At the PBE level, scandium tantalum oxide (ScTaO4) in #65 (remark: doubtful) shows an average electron effective mass of 0.88 m0.